Computed values

CdPtF₆ (space group No. 163) by DFT (r2SCAN) -> mass per unit volume 6.369 g/cm3, mean nearest-neighbor separation 1.979 Å, unit-cell edge length a 5.077 Å, length of lattice vector c 9.847 Å, Cd-site bond length averaged over the 6 nearest neighbours 2.232 Å; vs experiment: CdPtF6 (LiSbF6 type, R-3): density 6.28 g/cm³ (powder)